Simulation summary

| Formula | System | Theory | Remark | Spin density integrated over the atom's Voronoi cell [electrons] |
|---|---|---|---|---|
| baddeleyite-type hafnium dioxide | Lu replacing Hf complexed with Lu replacing Hf, charge -1, spin 1/2, about C1 symmetry, nucleus: Lu with 7 O at 2.16 to 2.29 Å, part of the defect, 2.23 Å from the atom with the most spin | r2SCAN on HSE06 geometries | this charge is never the stable one | 0.008 |